First-principles data

HISS predicts that a substitutional Sb impurity at the Ga site in monoclinic Ga₂O₃ (Ga sublattice position coordinated by 6 O atoms, mean separation 2.00 Å, total spin magnetization 0 μB (charge state +2), 1 μB (charge state +1)) (remark: one charge is never the lowest (negative U); the host also self-traps holes; such values missed their lab check) has a vertical emission energy for radiative hole capture at charge state +1 of 2.96 eV.
DFT-r2SCAN predicts that a substitutional As impurity at the Al site in w-AlN (M_tot = 1 μ_B at q = +1, M_tot = 0 μ_B at q = 0) (remark: one charge is never the lowest (negative U); such energies were too low in their lab check) has an Eem for electron capture at q = +1 (vertical, if radiative) of 1.18 eV, a vertical electron photoionization energy of the defect in charge state 0 of 3.84 eV, a vertical emission energy for radiative hole capture at charge state 0 of 1.06 eV and an optical ionization energy (vertical) for hole detrapping from charge +1 of 3.73 eV.
HISS predicts that a substitutional Nb impurity at the Al site in sapphire (Al₂O₃) (M_tot = 0 μ_B at q = +2, M_tot = 1 μ_B at q = +1) (remark: such values missed their lab check) has an Eem for electron capture at q = +2 (vertical, if radiative) of 4.15 eV, a vertical electron photoionization energy of the defect in charge state +1 of 6.76 eV, a vertical emission energy for radiative hole capture at charge state +1 of 2.68 eV and an optical ionization energy (vertical) for hole detrapping from charge +2 of 5.30 eV.
DD-r2SCAN gives a substitutional N impurity at the O site in monoclinic ZrO₂ (at the O site with 3 Zr neighbors (average distance 2.09 Å), spin moment 0 μB in the +3 charge state and 1 μB in the +2 charge state, with the +3 charge state in a metastable structure) (remark: one charge is never the lowest (negative U); a lower electronic state was found; such values missed their lab check) an Eem for electron capture at q = +3 (vertical, if radiative) of 3.69 eV.
DFT-r2SCAN gives Ru on Ti's site in tetragonal SrTiO3 (space group I4/mcm) (net spin 3 μB at charge +1 and 2 μB at charge 0) (remark: depends on the cell's size; may include a distortion of the host itself; such energies were too low in their lab check) an Eem for electron capture at q = +1 (vertical, if radiative) of 0.13 eV, a vertical electron photoionization energy of the defect in charge state 0 of 1.59 eV, a vertical emission energy for radiative hole capture at charge state 0 of 0.72 eV and an optical ionization energy (vertical) for hole detrapping from charge +1 of 2.17 eV.
DFT-r2SCAN gives Ba on Hf's site next to interstitial H in monoclinic HfO2 (space group P21/c) (net spin 1 μB at charge -2 and 0 μB at charge -3) (remark: one charge is never the lowest (negative U); such energies were too low in their lab check) an Eem for electron capture at q = -2 (vertical, if radiative) of 1.02 eV and a vertical electron photoionization energy of the defect in charge state -3 of 4.00 eV.
DD-r2SCAN gives Sn on Si's site next to interstitial C in diamond cubic Si (space group Fd-3m) (net spin 1 μB at charge +1 and 0 μB at charge 0) (remark: such values missed their lab check) an Eem for electron capture at q = +1 (vertical, if radiative) of 0.72 eV, a vertical electron photoionization energy of the defect in charge state 0 of 0.92 eV, a vertical emission energy for radiative hole capture at charge state 0 of 0.23 eV and an optical ionization energy (vertical) for hole detrapping from charge +1 of 0.43 eV.
DFT-HSE06 gives Cl on C's site next to a vacancy of Si in 4H-SiC (space group P63mc) (on the hexagonal site of C and the quasi-cubic site of Si, net spin 2 μB at charge +1 and 1 μB at charge 0) (remark: the spin is unsure; such energies were too low in their lab check) an Eem for electron capture at q = +1 (vertical, if radiative) of 1.32 eV, a vertical electron photoionization energy of the defect in charge state 0 of 1.97 eV, a vertical emission energy for radiative hole capture at charge state 0 of 1.17 eV and an optical ionization energy (vertical) for hole detrapping from charge +1 of 1.82 eV.